Q: What does ωB97M-V/C-PCM//B3LYP-D4 with no outer waters give for C₃H₄N₂ binding to [Mn(C₃H₄N₂)(H₂O)₅]²⁺ in water (giving [Mn(C₃H₄N₂)₂(H₂O)₄]²⁺ + H₂O) (ligand, in any protonation state: imidazole) (remark: the same calculation in ωB97M-V/SMD missed its lab check)?
A: The log K for binding at 25 °C is 3.5.

Task: estimate the PBEsol ΔSCF on r2SCAN+rVV10 geometries result for a Ta atom (bonded to 5 Br, and to O of the surface) of intact adsorbed TaBr5 on α-cristobalite SiO2(101) with 4.9 single silanols per nm² (coverage 0.61 per nm²) (remark: its lab check passed, but had no case like this; its calibration, in a metal, may not carry over; less sure for a transition metal in a compound).
Answer: Ta 4f7/2 binding energy (referenced to the vacuum level of the adsorbate-free surface, calibrated to one measured line) 31.72 eV

Q: What does rev-vdW-DF2 give for Cl transfer to the surface (SiH₂Cl₂* → SiH₂Cl* + Cl*) on the Si-terminated NbSi₂(101̄2) slab with a preadsorbed Nb layer of 16.9 atoms nm⁻² (1.53 nm² cell) (remark: this method missed its lab check on clean surfaces' barriers; the layer has a lower arrangement that the search missed; the surface itself rearranges; the layer is metastable; further bonds break past the saddle)?
A: The ETS relative to the gas-phase reactant is -3.16 eV.

Q: What does PBEsol ΔSCF on r2SCAN+rVV10 geometries give for an N atom (bonded to 3 C; one of 2 alike) of intact adsorbed 1,3-dimethylimidazol-2-ylidene on hydroxyl-covered monoclinic ZrO₂(1̄11) with a bridging OH density of 4.5 × 10¹⁴ cm⁻² (coverage 0.75 per nm²) (remark: its lab check passed, but had no case like this; a bond of the surface opens)?
A: The N 1s binding energy (referenced to the vacuum level of the adsorbate-free surface, calibrated to one measured line) is 405.90 eV.

Q: What does HISS give for an N vacancy decorated with 2 H atoms in the interfacial region of Si₃N₄ on the polar faces of GaN (6.0 Å into the GaN from interface 2, the N face, (000-1), of GaN against Si3N4) (remark: one site in one model; not checked against measurements)?
A: The passivation energy gain relative to 2 free H atoms (positive = bound), for charge +1 both with and without the added atoms is 4.30 eV, the passivation energy gain relative to 2 free H atoms (positive = bound), for charge 0 both with and without the added atoms is 3.99 eV, the passivation energy gain relative to 2 free H atoms (positive = bound), for charge -1 both with and without the added atoms is 4.15 eV and the binding energy of 2 H atoms with respect to free atoms, positive for bound, Fermi level at the GaN conduction-band edge is 4.15 eV.

Task: estimate the r2SCAN on HSE06 geometries result for the Si_N–Si_N pair in beta-Si₃N₄ (charge +1, spin 1/2, on the N site with 3 Si at a mean 1.73 Å and the N site with 3 Si at a mean 1.73 Å, about C3 symmetry, nucleus: N with 3 Si at 1.71 to 1.72 Å, 3.14 Å from the atom with the most spin, mean of 3 alike) (remark: this charge is never the stable one).
Answer: quadrupolar coupling constant CQ for nitrogen-14 -1.77 MHz and net spin within the atom's Voronoi cell 0.001 electrons

Q: What does r2SCAN molecular dynamics give for the recoil ejection of F from the surface of m-HfO₂(1̄11) bearing 2.3 nm⁻² terminal and 2.3 nm⁻² bridging OH, then with F substituted for OH at 3.1 nm⁻² (kick along the outward normal to the F atom, which has 2 F-Hf bonds to the surface and lies 1.11 Å below the highest atom, 1.31 nm² cell at 0 K, one trajectory after a recoil of 8.337 eV) (remark: the fragment may still share charge with the slab where its flight was stopped)?
A: The outward normal displacement of F at t = 59.38 fs is 3.53 Å.

Q: What does r²SCAN give for an H atom (of a hydroxyl; nearest O at 0.988 and 1.80 Å; its O has Zn at 2.14 Å (which has 4 O), In at 2.24 Å (6 O), In at 2.38 Å (6 O)) at interstitial H (charge -1; as a hydroxyl; nearest metals In at 2.6 Å, In at 2.6 Å, In at 2.8 Å, In at 2.9 Å and Zn at 2.9 Å) in amorphous 10:1:1 indium-gallium-zinc oxide (remark: such values missed their lab check, which had only other elements; a learned potential made the glass; metals trap two of the electrons, and in HSE06 such forms are almost never as stable as charge +1; includes a lasting rearrangement of the glass)?
A: The ²H quadrupole coupling constant C_Q is 0.223 MHz and the quadrupolar asymmetry parameter ηQ is 0.05.